Computed values

* Al₄N₂PAs in P3m1, neutral Liᵢ, 32-atom host supercell, chemical potentials taken from the elemental phases: hybrid DFT (HSE06) (remark: doubtful: it includes the strain energy of another functional's geometry) ΔE_f 0.78 eV
* HfN, (11-20) film, about 8 Å thick, with Ti for the outermost Hf: hybrid DFT (HSE06) workfunction 3.32 eV
* AlB2-type ZrB₂ in P6/mmm, Br_B, site fraction 1/16: SCAN (remark: doubtful: it includes the strain energy of another functional's geometry) substitutional energy 8.57 eV
* Hf₂Pt₃(001) in I4/mmm, 21.8 Å thin film: r2SCAN+D3(BJ) calculated energy gap 0.00 eV
* YCuPbS₃ in Pnma, Sn_Pb, site fraction 1/8: DFT-PBEsol calculated maximum gap around the Fermi energy 1.471 eV, calculated HOMO-LUMO gap 1.471 eV
* Mo3WOs2Te8 in P1: DFT-PBEsol excess enthalpy over a mechanical mixture of P-1 Mo₂OsTe₄ and P-1 W₂OsTe₄ -1.168 meV/atom
* Na₅CuO₂Te in P4/mmm, Sb_Te, site fraction 1/4: r2SCAN+D3(BJ) substitutional energy 2.62 eV
* NiBiTe in P3m1: BLYP electronic DOS in a window of about ±0.4 eV centered on the Fermi energy 0.466 states/eV per atom